Ta2GaC [R-3m] by HSE06 => lowest optical phonon at the zone centre (negative if imaginary) 109.3 cm⁻¹
monoclinic Pd<sub>2</sub>PtHg<sub>2</sub>O<sub>8</sub> [C2/m, monoclinic] by MACE-MPA-0 (machine-learned potential) => lowest optical phonon at the zone centre (negative if imaginary) 60.03 cm⁻¹